- trigonal PbInBaH in P3m1, No. 156: LAK computed LAK direct–fundamental gap difference 0.00 eV
- tetragonal scheelite bismuth vanadate in I41/a, No. 88: LAK computed LAK direct–fundamental gap difference 0.07 eV
- trigonal ordered K0.5Li0.5GaSb in P3m1, No. 156: LAK computed LAK direct–fundamental gap difference 0.18 eV
- Cu4TiTe4 in P-43m: LAK computed LAK direct–fundamental gap difference 0.04 eV